First-principles data

Within ωB97X-D3(BJ), gaseous SiMeI3 (name: triiodo(methyl)silane) is found to have a Si–C separation of 1.852 Å, a Si–I distance (center to ligand) of 2.410 Å, a C-Si-I bond angle of 110 ° and a ∠I–Si–I of 109 °. An In atom (bonded to 6 O at 2.10 to 2.38 Å) in low-density a-InGaZnO4 (ρ = 5.53 g/cm³) (quenched structure 1, no defects) was studied in LAK on r2SCAN geometries (remark: such values missed their lab check, which had only other elements; a learned potential made the glass), where its ¹¹⁵In quadrupole coupling C_Q (eQV_zz/h) equals -160 MHz. Within ωB97M-V//ωB97X-D3(BJ), the CO⁺ + W(CO)2(N2) + 2e⁻ fragmentation channel of gas-phase W(CO)3(N2) under electron impact (remark: not checked against measurements) is found to have a 0 K thermochemical threshold energy of 16.58 eV. CHClI⁺ formation from gas-phase CHCl2I (e⁻ + CHCl2I → CHClI⁺ + Cl + 2e⁻) was studied in CCSD(T)//ωB97X-D3(BJ), where its 0 K thermochemical threshold energy equals 11.08 eV. Within r²SCAN, a germanium substitutional on tantalum in rock-salt TaC (remark: not checked against measurements) is found to have an isotropic elastic dipole (positive for lattice expansion) of 0.7 eV. Within ωB97M-V/C-PCM//B3LYP-D4, the aqueous cleavage of the Sn-O bond of Sn(OH)3-OSn(OH)3 (a cluster model of SnO2) by oxalic acid (with 3 extra explicit water molecules and 1 M etchant, route where the new group first attaches to the metal) (remark: this method missed its lab check; the change with temperature is unreliable; rough, as its top isn't a saddle; the metal has fewer neighbors than in many solids, so may react far more easily than its film; the metal may hold too few waters; ωB97M-V's barriers on metals are below measured ones; forms with a further bridge, which can be much lower, were left out) is found to have a log10 of the per-bond transition state theory rate in s⁻¹ at 80 °C in 1 M etchant of 5.2. the reaction of NbBr5 with N2H4 to form Nb(NH2NH)Br4 and HBr in the gas phase was studied in PW6B95-D3(BJ)//ωB97X-D3(BJ) (remark: the same calculation in ωB97M-V missed its lab check on activation energies), where its TS enthalpy at 298 K relative to separated reactants (singlet pathway, step 1 of 2) equals -37.0 kJ mol⁻¹. Within binary-encounter-Bethe (BEB) theory on Hartree-Fock orbitals with an ωB97M-V threshold, gaseous NiO(OH) (name: hydroxooxonickel) (remark: not checked against measurements; its ionization threshold is unsure; Hartree-Fock's electronic state may differ from DFT's) is found to have a σ_ion (total, electron impact, 100 eV) of 5.91 Å², a σ_ion (total, electron impact, 200 eV) of 5.41 Å², a σ_ion (total, electron impact, 500 eV) of 3.66 Å² and a σ_ion (total, electron impact, 1000 eV) of 2.37 Å². The chlorine-hydrogen pair (Cl_C–H_i) in 4H-SiC (4H polytype, charge +1, spin 1/2, on the quasi-cubic site of C, about C1 symmetry, nucleus: C with 4 Si at 1.83 to 1.90 Å, 1.83 Å from the atom with the most spin) was studied in r2SCAN on HSE06 geometries (remark: in a test radical the isotropic part was over 25% off the all-electron value), where its carbon-13 contact hyperfine coupling equals 36.0 MHz and its ¹³C anisotropic hyperfine parameter b (A∥ = a + 2b) equals 1.83 MHz. Within harmonic transition-state theory on rev-vdW-DF2, the reaction COH* → CO* + H* on Al-terminated Al3Ti(110) (remark: this method missed its lab check on barriers) is found to have a log10 of the forward rate constant in s⁻¹ at 200 °C of 7.2, a log10 of the forward rate constant in s⁻¹ at 300 °C of 8.2, a log10 of the forward rate constant in s⁻¹ at 400 °C of 8.9 and a 300 °C reverse rate constant per site at unit coverages, log10(k/s⁻¹) of -0.1. Within transition-state theory on r2SCAN+rVV10, H2 adsorbed on methylated amorphous SiO2 (a model of SiOCH), with 2.8 Si-CH3 and 1.4 OH per nm², carrying the product of O-H* + Ru(PhEt)(Et-chd) → O-Ru(PhEt)(Et-chd·H)* (lateral cell area 1.45 nm², under 10 Pa of gas) (remark: not checked against measurements; one patch of a glass that a learned potential made; the slab may have a lower form) is found to have a log₁₀ of the equilibrium fractional surface coverage of the undissociated molecule at 250 °C, reactions excluded of -6.9. Within HSE06 (relaxed in HSE06), the nitrogen-on-oxygen substitutional defect in amorphous indium-gallium-zinc oxide (In:Ga:Zn molar ratio of 1:1:2) (O site originally coordinated by three Zn (1.93, 2.01, 2.11 Å) and one In (2.08 Å)) (remark: a learned potential made the glass; not checked against measurements, and a related check on crystals missed; one site in one model) is found to have an energy of reaction of ½N2 with the oxygen vacancy of charge 0 to give a filled site of charge -1 (Fermi level at the bottom of the conduction band, negative if energetically favourable) of 1.39 eV and an energy of reaction of ½N2 with the oxygen vacancy of charge +2 to give a filled site of charge -1 (Fermi level at the bottom of the conduction band, negative if energetically favourable) of 0.51 eV. Within r²SCAN, the rocksalt-TiN(001)/fcc-Rh(111) interface (stack order bottom → top, 11:16 coincidence-lattice match, strained by at most 1.2%, twist angle 4° between consecutive crystals' close-packed rows) (remark: an idealized interface) is found to have a net charge per unit area of the bottom TiN from Bader analysis of 2.5 e/nm² and an upper rhodium net Bader charge per unit area of -2.5 e/nm². Within ωB97M-V//ωB97X-D3(BJ), the reaction CFI3⁺(g, rearranged) → CI3⁺(g) + F(g) (remark: not checked against measurements) is found to have an energy of dissociation at 0 K of 2.60 eV. A germanium substitutional on indium in c-In2O3 (1 × 10²⁰ cm⁻³ defects in the +1 charge state on S6 indium sites, relaxation time approximation at 300 K, excluding phonon scattering by free carriers) was studied in HSE06 (partly with r2SCAN force constants) + T-matrix and Boltzmann transport (remark: the same calculation in r2SCAN missed its lab check on dopants that give free carriers; the defect's scattering is probably a little low), where its frequency below which phonons carry 50% of the heat equals 1.5 THz and its MFP below which phonons contribute 50% of the lattice thermal conductivity equals 120 nm. *IrF6 → *IrF5 + *F on CH3*-precovered Ir(111), 5.8 CH3* nm⁻² (supercell area of 1.03 nm²) was studied in rev-vdW-DF2 (remark: the saddle has no imaginary mode on a rigid slab), where its r(Ir···F) of the scissile bond in the transition structure equals 2.85 Å, its q_Bader(ads) at the TS equals -1.63 e and its ZPE(TS) − ZPE(reactant state) equals -0.01 eV. a slab model of the orthorhombic Pca21 Hf0.5Zr0.5O2 (111) surface (free-standing, 8 cation layers) (polar axis [001], Hf planes alternating with Zr planes, adsorbed F⁻ (positive face) and F on O sites (negative face), each at a coverage of 1 per 45 Å²) was studied in r2SCAN+rVV10 (remark: not checked against measurements), where its mean bond length in cation plane 7 from the P+ surface equals 2.139 Å and its mean bond length in cation plane 8 from the P+ surface equals 2.115 Å. Within r2SCAN+rVV10, arsenic in an interstitial position in zinc-blende GaSb (F-43m) (remark: a lower state may be missing) is found to have a no. of unpaired electrons for defect charge +1 of 0.0, a no. of unpaired electrons for defect charge 0 of 1 and a no. of unpaired electrons for defect charge -1 of 0.0. Within r²SCAN, a magnesium substitutional on gallium in CuAu-ordered AlGaAs2 (atomically ordered alloy) is found to have a Bader charge on Mg for defect charge state q = -1 of 1.60 e. A free-standing wire, 0.44 nm across and running along [0001], of TaN (P-6m2) (wire stoichiometry Ta2N2, 4 atoms in the 1D unit cell, temperature 300 K, axial current flow) was studied in r²SCAN (remark: not checked against measurements; magnetic here, unlike the bulk, perhaps spuriously), where its Sharvin conductance at a Fermi-level offset of -0.2 eV equals 1.23 G₀, its Sharvin conductance at a Fermi-level offset of -0.1 eV equals 1.49 G₀, its Sharvin conductance at a Fermi-level offset of +0.1 eV equals 2.09 G₀ and its Sharvin conductance at a Fermi-level offset of +0.2 eV equals 1.80 G₀. breakdown of CC(O)CHC(CF2)O already adsorbed on copper (111) into CHC(CF2)O* and CCO* was studied in rev-vdW-DF2 (remark: not checked against measurements), where its surface reaction energy ΔE, each adsorbate in its own cell equals -0.22 eV. Within r2SCAN + spin-orbit coupling + Boltzmann transport with a constant relaxation time, Ni2AuSn4 (R-3m) (r2SCAN structure) (remark: the same calculation in r2SCAN missed its lab check on Hall coefficients for a constant mean free path; the mean Hall coefficient's sign depends on the scattering that is assumed; so anisotropic that a polycrystal's value can lie far from the mean) is found to have an ordinary R_H (B ∥ a, B → 0, 295 K) of 1.39 ×10⁻¹⁰ m³/C, an ordinary Hall coefficient R_0 in the low-field limit (T = 295 K, H ∥ c, negative for electrons) of 0.945 ×10⁻¹⁰ m³/C and a directional mean of the ordinary Hall coefficient for ω_cτ ≪ 1 at 295 K (R_H < 0 for electrons) of 1.24 ×10⁻¹⁰ m³/C. the gas-phase dissociative ionization e⁻ + Nb(NtBu)Br3 → NbBr3 + NtBu⁺ (rearranged) + 2 e⁻ was studied in ωB97M-V//ωB97X-D3(BJ) (remark: not checked against measurements; the double hybrid and the other functionals disagree), where its 0 K thermochemical threshold energy equals 11.47 eV. the fragmentation of adsorbed SiCl3CH3 into CH3 and SiCl3 adspecies on Si-terminated Mo3Si(110) was studied in RPBE//rev-vdW-DF2 (remark: only an estimate, as no saddle converged; further bonds break past the saddle; the reactant is unbound in this method, so this means little), where its barrier height from the adsorbed reactant to the transition state equals 1.93 eV. Within r²SCAN, a Ga atom (bonded to 4 O; 2.92 Å from the defect) at interstitial H (charge -1; as a hydroxyl; nearest metals In at 2.7 Å, In at 2.8 Å, In at 2.8 Å, Ga at 2.9 Å and Zn at 3.3 Å) in non-crystalline In–Ga–Zn oxide with [In]:[Ga]:[Zn] = 3:1:2 (remark: such values missed their lab check; a learned potential made the glass; it may ionize in a larger cell; metals trap two of the electrons, and in HSE06 such forms are almost never as stable as charge +1) is found to have a C_Q(⁷¹Ga) of 9.5 MHz and a η_Q of 0.38. Within PBE0-D3(BJ)//ωB97X-D3(BJ), electron-impact cracking of ZrF3(NH2) gas to ZrF3⁺ + NH2 + 2e⁻ (remark: not checked against measurements) is found to have a 0 K thermochemical threshold energy of 12.17 eV. interstitial Cl in amorphous In-Ga-Zn oxide (In:Ga:Zn = 1:3:2) (at a site where it rests at charge -1 as a chloride ion, with Cl bonded to Zn at 2.56 Å, In at 2.56 Å, Zn at 2.65 Å, Zn at 2.74 Å, Fermi level at the conduction band minimum, against ½Cl2) was studied in HISS (remark: a learned potential made the glass; not checked against measurements; one site in one model), where its E_form, charge state -1 equals -0.68 eV. An In atom (with a share of the trapped electrons; neighbours O at 2.13, 2.16, 2.17 and 2.39 Å; nearest metal Zn at 2.88 Å; 1.91 Å from the defect) at an O vacancy (charge 0; the missing O was bonded to 2 In and 2 Zn; nearest metals Zn at 1.6 Å, In at 1.9 Å, In at 2.2 Å, Zn at 2.4 Å and In at 3.5 Å) in amorphous In-Ga-Zn oxide (In:Ga:Zn = 2:1:1) was studied in LAK on r2SCAN geometries (remark: such values missed their lab check, which had only other elements; a learned potential made the glass), where its ¹¹⁵In quadrupole coupling C_Q (eQV_zz/h) equals 280 MHz and its η_Q equals 0.27. the reaction 4 IrAl(s) + IrH(PF3)4(g) → 4 AlF3(s) + 2 Ir2P(s) + IrP2(s) + 1/2 H2(g) was studied in RPBE//rev-vdW-DF2 (remark: this method missed its lab check, putting depositions too far uphill), where its ZPE-uncorrected reaction energy (electronic energies only) equals -12.23 eV, its ΔG_rxn (200 °C, each gas at 1 bar) equals -10.84 eV, its ΔG_rxn (300 °C, each gas at 1 bar) equals -10.55 eV and its ΔG_rxn (400 °C, each gas at 1 bar) equals -10.26 eV. The reaction Si-O + H2 → Si-H + H-O of one molecule with one Si-O bond in amorphous SiO2 with one OH group to six Si (modelled as Si36O75H6) (at one 1.63 Å bond picked for a low product, with the attacked Si bonded to 4 O, and the leaving O to 2 Si at an angle of 125° to the bond) was studied in r2SCAN+rVV10 (remark: the glass is a bond-switching model), where its ΔZPE of the pre-reaction complex (vs. free molecule + bare glass) equals 0.14 eV, its ZPE correction to the TS energy (relative to the gas-phase molecule and the empty glass) equals 0.14 eV and its ΔZPE of reaction (vs. free molecule + bare glass) equals 0.24 eV. An ordered monolayer of the thiol C6H6S (R-SH → RS* + ½ H2, R = phenyl) on bare Ta(110) (3.72 molecules per nm², 2 per cell) was studied in optB88-vdW on rev-vdW-DF2 geometries (remark: not checked against measurements; a packing with broken molecules is lower, so the layer may not last), where its ΔE_rxn per molecule (vs uncoated surface + gas, negative if favourable) equals -3.13 eV. Tellurium at a substitutional site in Si-I (ground-state configuration in each charge state) was studied in HSE06, where its relaxation volume for q = +2, E_F at the VBM equals 13.5 Å3, its V_rel (q = +2, E_F = CBM) equals 7.8 Å3, its gradient of formation energy against tensile biaxial strain, (001) plane, charge +2, p-type limit (E_F at VBM) equals -104 meV/% and its strain coefficient of the formation energy for uniaxial stress along [110], tension positive, charge state q = +2, E_F = VBM equals -48 meV/%.